Simulation summary

- Si(001)-(2×1)-Br surface, reaction H(g) + Br* → HBr(g) (abstraction by a radical) at a surface Si atom, 2.36 nm² cell: r²SCAN+rVV10 R(H-Br) in the transition-state geometry, new bond 1.88 Å, transition-state interatomic distance of the Si–Br bond broken in the reaction 2.33 Å, lower bound on the TS imaginary frequency 396 cm-1